r²SCAN+U gives SrMnO3 (P63mc) a n(Mn 3d) per atom summed over filled states of 4.8, a Mn 3d-band center vs. VBM (occupied states) of -3.68 eV, a n(O 2p) per atom summed over filled states of 5.0 and an O 2p-band center vs. VBM (occupied states) of -2.33 eV.